- AlMe2F adsorbed on hydroxylated α-Al2O3(0001), with 15.3 bridging OH per nm², adsorbed as the whole molecule, 0.73 per square nanometre: r²SCAN+rVV10 d_min(Al_ads-O_surf) 1.89 angstrom, shortest H···F hydrogen-bond distance (surface O-H donor) 1.75 angstrom, largest Al-F bond length change, adsorbed minus free molecule 0.068 angstrom, largest Al-C bond length change, adsorbed minus free molecule 0.036 angstrom